First-principles data

## trigonal SnSi3C4 (P3m1, trigonal), (0001) biaxial strain, ε = -3%
GGA-PBEsol results
total (electronic + ionic) dielectric constant: 11.2

## PbFCl-type CaFCl, at a pressure of 2.5 GPa
GGA-PBEsol results
total (electronic + ionic) dielectric constant: 9.3

## CaMgZnN2 (P2/c)
GGA-PBE results
remark: doubtful
total (electronic + ionic) dielectric constant: 24.7